| crystal | space group | case | functional | remark | result |
|---|---|---|---|---|---|
| short-circuited SrRuO3/BaTiO3/SrRuO3 (001) capacitor with a tetragonal P4mm film and RuO2-terminated electrodes | - | 17 cation planes thick, ending in BaO, cubic perovskite SrRuO3 strained to fit the film, abrupt single-domain model, with Sr in place of all the outermost cations at its top interface, polarized toward the top interface | r2SCAN+rVV10 | not checked against measurements; sensitive to spin | out-of-plane electric field in the film (negative if it opposes the polarization) -2.3 MV/cm |
| Pd_W in free-standing monolayer 2H-WSe2 | - | - | rev-vdW-DF2 | a lower bound, as the guest's own compounds aren't counted; not checked against measurements | formation energy when neutral (W-rich, with Pd from fcc Pd) 3.60 eV; formation energy when neutral (Se-rich, with Pd from fcc Pd) 2.11 eV |
| ZnInGaO4 | R3m | point defect Si_Zn, ordered model, charge +2, no free-carrier scattering, 1e20 defects/cm³, averaged over directions | HSE06 (partly with r2SCAN force constants) + T-matrix and Boltzmann transport | the same calculation in r2SCAN missed its lab check on dopants that give free carriers; the defect's scattering is probably a little low; the real, disordered material conducts heat much less well | lattice thermal conductivity at 200 K 26.8 W/(m K); lattice thermal conductivity at 400 K 13.2 W/(m K); lattice thermal conductivity at 600 K 8.97 W/(m K) |
| wurtzite GaN with Y on 16.7% of the cation sites | - | (0001) film at +3% biaxial strain, one quasi-random Ga40Y8N48 cell, uniform polarization reversal through the layered hexagonal structure | r2SCAN meta-GGA | not checked against measurements | switching barrier 325.0 meV per formula unit; energy of the reversed state relative to the start, with the dopants left in place 0.1 meV per formula unit |
| gas-phase dissociation ZnEt2(NMe3) → ZnEt2 + NMe3 | - | - | r2SCAN-D4//ωB97X-D3(BJ) | not checked against measurements | bond dissociation energy at 0 K 0.45 eV |
| monoclinic HfO2 | - | point defect Ta_i, charge 0, spin 1/2, about C1 symmetry, nucleus: Hf with 7 O at 2.03 to 2.26 Å, 5.19 Å from the atom with the most spin | PBEsol on HSE06 geometries | hardly checked against measurements for such a metal; the orbital term is left out, and may be large; the isotropic part lacks core polarization | isotropic ¹⁷⁷Hf hyperfine coupling a 13.0 MHz; axial ¹⁷⁷Hf hyperfine coupling b (A∥ = a + 2b) 0.50 MHz |
| the product complex of the gas-phase ligand exchange NbF5 + TiCl4 → NbClF4 + TiCl3F | - | singlet | ωB97X-D3(BJ) | - | Nb-F distance (bond that the reaction breaks) 2.13 Å; Nb-F Mayer bond order (bond that the reaction breaks) 0.31; Ti-Cl distance (bond that the reaction breaks) 4.94 Å; Ti-Cl Mayer bond order (bond that the reaction breaks) 0.00; Nb-Cl distance (bond that the reaction forms) 2.25 Å; Nb-Cl Mayer bond order (bond that the reaction forms) 1.17 |
| Si(100)-(2×1), with one OH and one H on each dimer, and every OH on the same side of the row | - | surface Si atom (bonded to O and 2 Si, and to O of the adsorbate; 1.4 Å below the adsorbate-free surface's top heavy atom) beside reacted benzaldehyde (inserted into a surface Si-Si bond), coverage 0.85 per nm² | r2SCAN ΔSCF on r2SCAN+rVV10 geometries | its lab check passed, but had no case like this; other products may be lower | core-level Si 2p3/2 binding energy (from the vacuum level of the adsorbate-free surface, calibrated to one measured line) 105.23 eV; core-level Si 2p3/2 binding-energy shift (relative to the substrate's own line) 1.66 eV; initial-state part of the Si 2p3/2 shift (relative to the substrate's own line) 0.90 eV; final-state (screening) part of the Si 2p3/2 shift (relative to the substrate's own line) 0.76 eV |
| the gas-phase dissociation V(NH2)2 → V(NH2) + NH2 | - | - | PBE0-D3(BJ)//ωB97X-D3(BJ) | not checked against measurements | bond dissociation energy at 0 K 3.59 eV |
| wurtzite GaN with Mg on 33.3% of the cation sites and Nb on 16.7% of the cation sites | - | stress-free, one quasi-random Ga24Mg16Nb8N48 cell, uniform polarization reversal through the layered hexagonal structure | HSE06 on r2SCAN+rVV10 geometries | - | calculated band gap (at the transition state) 2.18 eV |
| abstraction reaction SiH(CH3)3 + OH → Si(CH3)3 + H2O in the gas phase | - | - | transition-state theory with Eckart tunneling on CCSD(T)//ωB97X-D3(BJ) | this method's rates of abstraction were about tenfold off measurements; overstated, as the saddle lies below the reactants | log10 of the rate constant in cm³ molecule⁻¹ s⁻¹ (100 °C, high-pressure limit) -10.8; log10 of the rate constant in cm³ molecule⁻¹ s⁻¹ (200 °C, high-pressure limit) -10.9; log10 of the rate constant in cm³ molecule⁻¹ s⁻¹ (300 °C, high-pressure limit) -10.9; log10 of the rate constant in cm³ molecule⁻¹ s⁻¹ (400 °C, high-pressure limit) -10.9 |
| short-circuited Ru(0001)/Pca2_1-Hf0.5Zr0.5O2(111)/Ru(0001) heterostructure | - | 6 cation planes thick, ordered alloy, at +1% biaxial strain, hcp Ru strained to fit the film, abrupt single-domain model, polarization counted from cubic fluorite, at the interface that the polarization points away from | r2SCAN+rVV10 | not checked against measurements | distance from the film's outermost cations to the electrode's first plane 2.85 Å; buckling of the electrode's first plane 0.16 Å; Bader charge of the nearer half of the electrode 1.27 e/nm²; mean Bader charge of the film's outermost O -1.24 e; greatest height of the film's O beyond its outermost cations 0.96 Å |
| the reaction CCN* → CN* + C* on Mo3Si(110) | - | - | non-spin-polarized r2SCAN+rVV10//rev-vdW-DF2 in VASP | the same calculation in rev-vdW-DF2 missed its lab check; these minima needn't be the lowest | forward barrier from the local minimum just before the transition state 1.212 eV; reverse barrier from the local minimum just after the transition state 0.791 eV |
| α-quartz SiO2 | P3221 | Ge on Si's site next to N on O's site, charge +1, spin 1, about C1 symmetry, nucleus: O with 2 Si at 1.58 to 1.64 Å, 2.6 Å from the atom with the most spin | HSE06 hybrid DFT | - | principal ¹⁷O hyperfine value (smallest in size) -0.20 MHz; principal ¹⁷O hyperfine value (middle in size) -1.47 MHz; principal ¹⁷O hyperfine value (largest in size) -17.7 MHz; core-polarization part of the isotropic ¹⁷O hyperfine coupling 4.89 MHz |
| F-terminated bixbyite Y2O3(111) (3.1 F nm⁻²) | - | reaction Y(acac)3* → Y vacancy + Y(acac)3(g) at a top Y atom (originally bonded to 3 O and 3 F), 1.94 nm² cell | HSE06-D3(BJ)//r2SCAN+rVV10 | not checked against measurements; a state may be metastable | desorption energy of the etch product 6.43 eV |
| H interstitial in 2:3:1 (In:Ga:Zn) amorphous In-Ga-Zn oxide | - | 174-atom sample no. 4, Fermi level at the conduction band minimum, against ½H2 | HSE06 (relaxed in HSE06) | a learned potential made the glass; not checked against measurements; includes a lasting rearrangement of the glass | formation energy at the most stable site (charge -1, as a hydroxyl beside two trapped electrons) 0.00 eV |
| amorphous In-Ga oxide (In:Ga = 1:5) | - | O atom (bonded to 1 In and 2 Ga; 2.65 Å from the defect) at interstitial H (charge -1; as a hydroxyl; nearest metals Ga at 2.5 Å, In at 2.6 Å, Ga at 2.7 Å, Ga at 3.0 Å and Ga at 3.1 Å) | r2SCAN meta-GGA | not checked against measurements; a learned potential made the glass; metals trap two of the electrons, and in HSE06 such forms are almost never as stable as charge +1; without the cell's charged background, about 0.2 eV higher per unit of positive charge; with the core hole its sign may differ | initial-state O 1s binding-energy shift (relative to its element's mean in the defect-free film) -0.50 eV; initial-state O 1s binding-energy shift (relative to the same atom without the defect) -0.26 eV |
| t-phase HfO2 (space group P42/nmc) with 3.12 cation% Y and 3.12 cation% Ta | - | stress-free, one quasi-random Hf30YTaO64 cell | HSE06 on r2SCAN+rVV10 geometries | the same calculation in r2SCAN+rVV10 missed its lab check | energy relative to the polar Pca21 phase 68.1 meV per formula unit |
| F on O's site in amorphous In-Zn oxide (In:Zn = 1:3) | - | at an O site originally bonded to Zn at 1.93 Å, Zn at 1.96 Å, In at 2.17 Å, Zn at 2.19 Å | HSE06 hybrid DFT | a learned potential made the glass; not checked against measurements; one site in one model | reaction energy of filling the O vacancy (negative if favourable) (from ½F2, charge 0 when empty and +1 when filled, Fermi level at the conduction band minimum) -5.00 eV; reaction energy of filling the O vacancy (negative if favourable) (from ½F2, charge +2 when empty and +1 when filled, Fermi level at the conduction band minimum) -4.28 eV |
| indium-doped 4H-SiC (P6_3mc) containing 1.3×10²¹ cm⁻³ of substitutional In_Si (2.78% of that sublattice) | - | periodic array of neutral dopants, site beside 4 C (hexagonal), at the undoped r2SCAN lattice, site symmetry 3m, no spin-orbit coupling | TASK on r2SCAN geometries | not checked against measurements; another form is close in energy, and other methods may prefer it; its carriers are neither clearly free nor bound; the valence band edge is ill-defined | shift on doping of the lowest level into which the valence band edge splits (minority spin) -0.227 eV; spectral weight of the lowest level into which the valence band edge splits (minority spin) 53 %; shift on doping of the second-lowest level into which the valence band edge splits (minority spin) 0.396 eV; spectral weight of the second-lowest level into which the valence band edge splits (minority spin) 43 % |
| F-transfer step from adsorbed CF2C(O)O to the Rh(211) surface, CF2C(O)O* → CFC(O)O* + F* | - | - | rev-vdW-DF2 | this method missed its lab check | activation barrier from the adsorbed reactant 0.71 eV |
| F/AlN(0001) at θ = 0.75 F per surface Al | - | surface Al atom (bonded to 3 N and F; 1.9 Å below the adsorbate-free surface's top heavy atom; one of 2 alike) beside reacted SiCl4 (split into Cl3Si (on F) and Cl (on Al)), coverage 1.00 per nm² | HSE06 ΔSCF on r2SCAN+rVV10 geometries | its lab check passed, but had no case like this; the slab has an unscreened polarization field; the slab's own field lowers the top's lines by roughly 0.55 eV against the substrate's; other products may be lower | core-level Al 2p3/2 binding-energy shift (relative to the substrate's own line) 0.78 eV |
| gas-phase dissociation Ni(iPr-amd) → Ni + iPr-amd | - | iPr-amd: N,N'-diisopropylacetamidinato | r2SCAN-D4//ωB97X-D3(BJ) | not checked against measurements; an electronic state is unsure | bond dissociation energy at 0 K 3.20 eV |
| Ni2Zn3Ge | Fd-3m | r2SCAN structure | r2SCAN+SOC + Boltzmann transport with a constant mean free path | the same calculation in r2SCAN missed its lab check | apparent carrier density from the size of the mean Hall coefficient at 295 K 2.72 ×10²² cm⁻³; Hall mobility at 295 K per nm of mean free path 1.73 cm²/(V s) |